Computed values

formula	symmetry	method	energy difference ΔE with respect to the I41md phase [meV atom⁻¹]
Al2S3	R-3	PET-MAD-S 1.6+D3(BJ) (machine-learned potential)	-28.05